Simulation summary

According to r2SCAN, Nb2PtGa (space group P21/m) has a computed fundamental gap including spin–orbit effects of 0.00 eV.
According to r2SCAN, Cu7Zn2Al2 (space group #44) has an unscreened free-electron (Drude) plasma energy of 6.63 eV, a smallest eigenvalue of the unscreened plasma frequency tensor of 5.60 eV, a lowest plasmon energy of 14.73 eV, a plasmonic quality factor −ε1/ε2 at 633 nm of 0.72, a solar absorptance αs (opaque) of 29 % and a visible light transmission (VLT) through a 10 nm film of 30 %.
At the r2SCAN level, TiWP (space group #189) shows an unscreened free-electron (Drude) plasma energy of 2.62 eV, a smallest eigenvalue of the unscreened plasma frequency tensor of 2.23 eV, a lowest plasmon energy of 22.43 eV, a solar absorptance αs (opaque) of 44 %, a visible light transmission (VLT) through a 10 nm film of 12 % and an energy width ΔE of the hyperbolic window of 0.00 eV.
At the r2SCAN level, cubic perovskite CsYbF3 (space group Pm-3m) shows an Im ε_inter at ħω = 0.5 eV of 0.15, an Im ε_inter at ħω = 0.75 eV of 0.11, an Im ε_inter at ħω = 1 eV of 0.11, an Im ε_inter at ħω = 1.25 eV of 0.22, an Im ε_inter at ħω = 1.5 eV of 0.19 and an Im ε_inter at ħω = 2 eV of 1.4.